Pd6SnAs [C2/m]; r2SCAN; density of states within about 0.4 eV of the Fermi energy 0.486 states/eV per atom
rhombohedral LaCuO3, Hg substituting for Cu, 1 out of 8; LDA; density of states within about 0.4 eV of the Fermi energy 0.267 states/eV per atom
Sr-Ag-In compound Sr2Ag3In6 [P31m, trigonal], neutral Sr monovacancy, 33-site supercell; PBEsol; density of states within about 0.4 eV of the Fermi energy 0.430 states/eV per atom
Fe-Ni-Ga compound Fe3NiGa12 [Amm2, orthorhombic]; PBEsol; density of states within about 0.4 eV of the Fermi energy 0.344 states/eV per atom; spin polarisation near the Fermi level 4.22 %; highest spin magnetic moment among all atomic sites 0.418 μB; energy of mixing ΔE_mix (reference states: NiGa3 and FeGa3, both in space group P42/mnm) -0.219 meV atom⁻¹